GAM run on ZnCuAl (space group Ama2, #40) finished: volume = 14 Å³/atom
PET-OMat-S (machine-learned potential) run on ZrIn2Zn (space group I4/mmm) finished: volume = 21 Å³/atom
r2SCAN meta-GGA run on inverse Heusler Mn2RuSn (space group F-43m, #216), -0.5% isotropic strain within the (111) plane finished: volume = 16 Å³/atom
vdW-DF-cx run on half-Heusler TiIrSb, at 2 GPa finished: volume = 19 Å³/atom
HSE06 hybrid DFT run on CaYbCo4Ge4 (space group Cmmm, #65) finished: volume = 16 Å³/atom
DFT (PBEsol) run on Sr4SSe3 (space group P4/mmm, #123) finished: volume = 29 Å³/atom
HISS run on Z-phase TaCrN (space group P4/nmm) finished: volume = 11 Å³/atom
DFT (PBEsol) run on MgHfN2 (space group I41/amd, #141), uniaxial strain ε = +2.4% along [100] finished: volume = 11 Å³/atom